First-principles data

With PET-MAD-S 1.6 (machine-learned potential), we obtain for potassium lithium chromium oxide (KLiCrO4) in I-4 (remark: without LO-TO splitting) a highest optical phonon frequency at Γ of 915 1/cm.

Calculations on Ti3MoCo2Cu2 intermetallic in P4mm with HSE06 (remark: without LO-TO splitting) yield a highest optical phonon frequency at Γ of 336 1/cm.

With r2SCAN, we obtain for sodium monouranate (Na2UO4) in Pbam ([100]–[010] shear strain: +3%) (remark: without LO-TO splitting) a highest optical phonon frequency at Γ of 761 1/cm.

Calculations on TiMo2Cu intermetallic in P4mm with PET-OMat-S (machine-learned potential) (remark: without LO-TO splitting) yield a highest optical phonon frequency at Γ of 271 1/cm.

With PBEsol, we obtain for Fr3HBr2 in P-3m1 (remark: without LO-TO splitting) a highest optical phonon frequency at Γ of 520 1/cm.

Calculations on Ag3Rh3Cu6Al4 intermetallic in Cm with PBEsol (remark: without LO-TO splitting) yield a highest optical phonon frequency at Γ of 359 1/cm.

With PBEsol, we obtain for rubidium scandium oxide (RbScO2) in R-3m (remark: without LO-TO splitting) a highest optical phonon frequency at Γ of 513 1/cm.

With PBEsol, we obtain for hexagonal lanthanum oxysulfide (biaxial ε∥ = +3%, (0001) plane) (remark: without LO-TO splitting) a highest optical phonon frequency at Γ of 421 1/cm.